Computed values

PBEsol gives a TiGeSi(100) slab in C2/c (6.4 Å thick) a surface formation energy of 1.84 J/m².

PBE gives W3GeSi5 in Fmm2 an average DOS within approximately ±0.4 eV of the Fermi level of 0.164 states/eV per atom.

LDA predicts that a neutral Te vacancy (V_Te) (site 2 of 2) in Mo2SSeTe2 in P3m1 (24-atom supercell) has a calculated energy gap between occupied and unoccupied states of 0.000 eV.

PBE predicts that a neutral Ta vacancy (V_Ta) in TaCu in R-3m (32-atom supercell) has an average DOS within approximately ±0.4 eV of the Fermi level of 0.775 states/eV per atom.

PBEsol predicts that Ni substituting for Co in KCo2In9 in P6/mmm (1 in 4) (remark: doubtful) has an average DOS within approximately ±0.4 eV of the Fermi level of 0.315 states/eV per atom.

rev-vdW-DF2 gives Ge2PbC3 in P3m1 an a of 2.998 Å, a cell length c of 11.14 Å, a crystal density of 7.439 g/cm3, a ⟨d_NN⟩ of 1.962 Å and an average layer spacing d_avg of 11.14 Å.

MS2 gives a neutral Hf-on-Zr antisite (site 2 of 2) in HfZr3O8 in I-42m (24-atom cell, from the pure elements) (remark: doubtful: it includes the strain energy of another functional's geometry) a defect formation energy of -0.13 eV.

PBEsol predicts that Te substituting for Br in K4Cl3Br in R-3m (1 in 4) has an a of 4.459 Å, a cell length c of 44.65 Å, a mean distance between the dopant and its 6 nearest neighbours of 3.389 Å and a ΔV/V (per-atom volumes) of 1.525 %.